PBEsol run on TiPtNiZn (I-4m2), -2.25% uniaxial strain along [100], other dimensions held finished: lowest q = 0 optical phonon frequency ν_opt (minus sign if imaginary) = 151.2 1/cm
r2SCAN run on V4NbC4 (I4/m) finished: lowest q = 0 optical phonon frequency ν_opt (minus sign if imaginary) = 147.5 1/cm